According to r2SCAN+rVV10, a surface Zr atom (bonded to 6 O, and to N of the adsorbate; 1.4 Å below the adsorbate-free surface's top heavy atom) beside intact adsorbed Zr(NMe2)4 on hydroxylated ($\bar{1}$11) face of monoclinic-phase ZrO$_{2}$ bearing 4.5 bridging OH groups per square nanometer (areal coverage of 0.75 per square nanometer) (remark: a bond of the surface opens) has a d$_{min}$(Zr–O) of 2.07 angstrom, a max. Zr-O bond distance of 2.30 angstrom and a surface–adsorbate Zr–N bond length of 2.41 angstrom.